DFT results

With SevenNet-l3i5 (machine-learned potential), we obtain for Y₂Ni₂Al (space group Immm) a formation energy per atom of -0.57 eV/atom.
Calculations on manganese(II) niobate (space group C2/m) with hybrid DFT (HSE06) yield a formation energy per atom of -2.61 eV/atom.